Computed values

formula	case	theory	remark	E_a (relative to the adsorbed state) [eV]	apparent barrier referenced to separated reactants [eV]	energy barrier of the reverse surface reaction, from adsorbed products [eV]	overall activation energy, largest rise from any state to a later one, with desorption included [eV]
α-cristobalite SiO2(101) with 4.9 Q3 silanols (single Si-OH) per nm²	reaction O-Ni(C5H5)* + H2O → O-Ni(OH)* + CpH (co-reactant's ligand exchange; following O-H* + NiCp2 → O-Ni(C5H5)* + CpH; the grafted Ni is bonded to one O of the surface), 1.63 nm² cell	rev-vdW-DF2//r²SCAN+rVV10	r2SCAN+rVV10 missed its lab check on barriers; a higher saddle may lie on the way	1.49	0.86	0.47	1.59